DFT results

revTPSS run on Au8Hf [P-31m] finished: ΔH_f = -0.18 eV/atom
DFT-HSE06 run on Ba7CuFe8As16O44 [Pm] finished: ΔH_f = -1.78 eV/atom
r2SCAN+rVV10 run on CsSc3O5 [Pmmm], no spin finished: ΔH_f = -3.46 eV/atom
DFT-r2SCAN run on Mg2ScO2(BO3) [Pbam] finished: density ρ = 3.39 g/cm³, energy relative to the most stable decomposition products = 25 meV per atom, E_coh = 6.23 eV/atom
r2SCAN+rVV10 run on K2BiTeS [P-1] finished: rigidity modulus = 6 GPa, Young's modulus E = 15 GPa
r2SCAN+rVV10 run on Ir3La4 [I-43d] finished: V/N = 25.4 Å³/atom
DFT-r2SCAN run on Co3NdSi2(30-31) surface [P6/mmm], without spin polarization finished: surface energy γ = 2.10 J/m²
DFT-r2SCAN run on HfLuCaBa3Li3O9(110) surface [C2221] finished: semilocal ionisation potential IP = E_vac − E_V = 3.80 eV, semilocal electron affinity χ = E_vac − E_C = 0.38 eV
r2SCAN+rVV10 run on NaSrAlH2F4 [P321] finished: rigidity modulus = 26 GPa, Young's modulus E = 65 GPa
DFT-r2SCAN run on Cs3Ge8Si15 [Pm-3n] finished: density ρ = 4.04 g/cm³, energy relative to the most stable decomposition products = 95 meV per atom, E_coh = 3.95 eV/atom, electronic DOS g(E_F) = 0.39 per eV per atom
DFT-r2SCAN run on NbHfO4 [C2/m] finished: density ρ = 7.64 g/cm³, energy relative to the most stable decomposition products = 70 meV per atom, E_coh = 7.26 eV/atom
RPBE run on AlMgSi2Te6(0001) surface [P312], slab: large finished: ΔE_COOH* (RPBE) = 0.28 eV